First-principles data

| compound | method | remark | distance to the nearest Cu atom (at the easiest hop's saddle) [Å] | height above the clean surface's outermost atom (at the easiest hop's saddle) [Å] | Bader charge (at the easiest hop's saddle) [e] | magnitude of its Hirshfeld spin moment (at the easiest hop's saddle) [μB] |
|---|---|---|---|---|---|---|
| isolated Co adatom on Cu(111) whose top layer contains Zr at a fraction of 1/4 | r2SCAN+rVV10 | functionals disagree on its spin; the added element's arrangement is assumed | 2.27 | 1.43 | -0.35 | 1.88 |